First-principles data

Task: estimate the r²SCAN + SOC result for LaV₂Ge₂ (#139).
Answer: MCA constant 0.15 MJ/m³ and magnetocrystalline energy 0.045 meV per magnetic atom

Q: What does r²SCAN + SOC give for TiCoGe (#189)?
A: The MCA constant is -0.060 MJ/m³ and the magnetocrystalline energy is -0.023 meV per magnetic atom.

Q: What does r²SCAN + SOC give for Ta6WFe (I4/mmm)?
A: The MCA constant is 0.051 MJ/m³ and the magnetocrystalline energy is 0.043 meV per magnetic atom.

Q: What does r²SCAN + SOC give for TiMn₂B₂ (#139)?
A: The MCA constant is -0.21 MJ/m³ and the magnetocrystalline energy is -0.034 meV per magnetic atom.

Task: estimate the r²SCAN + SOC result for V₅Mn₄Pd (#123).
Answer: MCA constant -0.44 MJ/m³ and magnetocrystalline energy -0.042 meV per magnetic atom

Task: estimate the r²SCAN + SOC result for Zr₂Co₅ZnB₂ (#127).
Answer: MCA constant 0.17 MJ/m³ and magnetocrystalline energy 0.031 meV per magnetic atom

Q: What does r²SCAN + SOC give for Mg₂Co₃Ga₄ (#69)?
A: The MCA constant is 0.081 MJ/m³ and the magnetocrystalline energy is 0.022 meV per magnetic atom.

Q: What does r²SCAN + SOC give for VNiRuGe (#119)?
A: The MCA constant is 0.19 MJ/m³, the magnetocrystalline energy is 0.059 meV per magnetic atom, the anisotropy field is 2.1 T, the magnetic hardness parameter κ is 2.20 and the upper bound on (BH)_max is 10 kJ/m³.

Q: What does r²SCAN + SOC give for Mn₅Si (#123)?
A: The MCA constant is -0.45 MJ/m³ and the magnetocrystalline energy is -0.044 meV per magnetic atom.

Task: estimate the r²SCAN + SOC result for YFe₂Si₂ (#139).
Answer: MCA constant -0.66 MJ/m³ and magnetocrystalline energy -0.16 meV per magnetic atom

Task: estimate the r²SCAN + SOC result for YCo12B6 (R-3m).
Answer: MCA constant -0.17 MJ/m³ and magnetocrystalline energy -0.033 meV per magnetic atom

Q: What does r²SCAN + SOC give for MgMn₃F₈ (#221)?
A: The MCA constant is 0.015 MJ/m³.